First-principles data

| crystal | space group | case | functional | remark | result |
|---|---|---|---|---|---|
| WTa | #141 | - | GGA-PBEsol | - | density of states N(E) averaged over approximately E_F ± 0.4 eV 0.734 states/eV per atom |
| ordered W0.25Mo0.75Te2 | #6 | -1.5% biaxial strain in the (001) plane | PBE+D3(BJ) | - | density of states N(E) averaged over approximately E_F ± 0.4 eV 0.343 states/eV per atom; strain energy E_s 5.539 meV per atom; avg. in-plane stress (+ = tension) -2.285 GPa |
| Al2Nb3Ti3C4 | #156 | +1% uniaxial strain along [11-20] | GGA-PBEsol | - | density of states N(E) averaged over approximately E_F ± 0.4 eV 0.325 states/eV per atom; strain energy E_s 1.096 meV per atom; σ_uniaxial (tensile > 0) 3.009 GPa |
| CuAl5 | P-3m1 | -4.5% uniaxial strain along [0001] | r²SCAN | doubtful | density of states N(E) averaged over approximately E_F ± 0.4 eV 0.317 states/eV per atom; strain energy E_s 8.227 meV per atom |
| CoVSi | #62 | - | WC | doubtful: the average over energy may be far from the value at the Fermi level itself, and can even change the other way | density of states N(E) averaged over approximately E_F ± 0.4 eV 0.756 states/eV per atom |
| Co6CaGe3Si3 | #187 | at 3 GPa | GGA-PBE | - | density of states N(E) averaged over approximately E_F ± 0.4 eV 0.609 states/eV per atom |
| Pb4Zn4CoY2 | #25 | +1% biaxial strain in the (010) plane | DFT-LDA | - | density of states N(E) averaged over approximately E_F ± 0.4 eV 0.507 states/eV per atom |
| CdTe5 | #53 | - | PBE+D3(BJ) | - | density of states N(E) averaged over approximately E_F ± 0.4 eV 0.512 states/eV per atom |
| HfTa2TiO8 | Pm | at 8 GPa | DFT-LDA | - | density of states N(E) averaged over approximately E_F ± 0.4 eV 0.464 states/eV per atom; electron spin polarization in an energy window around E_F 15.40 %; highest spin moment of any atom 0.262 μB |
| Mo2NbRuO10 | #99 | - | LAK | - | density of states N(E) averaged over approximately E_F ± 0.4 eV 0.280 states/eV per atom |
| Al4Ru8Nb3Ti | #166 | - | GGA-PBE | - | density of states N(E) averaged over approximately E_F ± 0.4 eV 0.282 states/eV per atom |
| Al7Cu3Ir2Ru2 | #99 | +2.4% biaxial strain in the (100) plane, other dimensions held | GGA-PBE | - | density of states N(E) averaged over approximately E_F ± 0.4 eV 0.289 states/eV per atom; avg. in-plane stress (+ = tension) 7.787 GPa |
| Mn2Rh2SbIn3 | #6 | - | RPBE | - | density of states N(E) averaged over approximately E_F ± 0.4 eV 0.678 states/eV per atom; highest spin moment of any atom 3.319 μB |
| ordered Hf0.125Ti0.875Si | #6 | -1.5% biaxial strain in the (001) plane | rev-vdW-DF2 | - | density of states N(E) averaged over approximately E_F ± 0.4 eV 0.397 states/eV per atom |
| Sn2CuAg5 | #11 | +1.2% uniaxial strain along [001] | r²SCAN | - | density of states N(E) averaged over approximately E_F ± 0.4 eV 0.244 states/eV per atom |
| TaW2Mo3N6 | P3m1 | +1.5% biaxial strain in the (11-20) plane | WC | - | density of states N(E) averaged over approximately E_F ± 0.4 eV 0.680 states/eV per atom |
| Ti5HfSi6 | #47 | - | r²SCAN | - | density of states N(E) averaged over approximately E_F ± 0.4 eV 0.538 states/eV per atom |
| AgMnF3 | Pm-3m | - | r²SCAN | not the ground state; doubtful | density of states N(E) averaged over approximately E_F ± 0.4 eV 0.188 states/eV per atom |
| MoHfSi | #62 | +4.5% biaxial strain in the (001) plane | GGA-PBE | doubtful: the average over energy may be far from the value at the Fermi level itself, and can even change the other way | density of states N(E) averaged over approximately E_F ± 0.4 eV 0.462 states/eV per atom |
| Hf4Nb2CN5 | P-3m1 | - | r²SCAN | - | density of states N(E) averaged over approximately E_F ± 0.4 eV 0.221 states/eV per atom |
| Al4Pd3Ag3La2 | #38 | -2.4% biaxial strain in the (100) plane | GGA-PBE | - | density of states N(E) averaged over approximately E_F ± 0.4 eV 0.503 states/eV per atom; strain energy E_s 11.20 meV per atom; avg. in-plane stress (+ = tension) -4.021 GPa |
| CSi2 | C2/m | - | r²SCAN | - | density of states N(E) averaged over approximately E_F ± 0.4 eV 0.274 states/eV per atom |
| Al7Pt2Nb3 | #69 | - | GGA-PBE | - | density of states N(E) averaged over approximately E_F ± 0.4 eV 0.706 states/eV per atom |
| TaNb2C3 | C2/m | on the lattice of TaNb2N3 | r²SCAN | - | density of states N(E) averaged over approximately E_F ± 0.4 eV 0.462 states/eV per atom |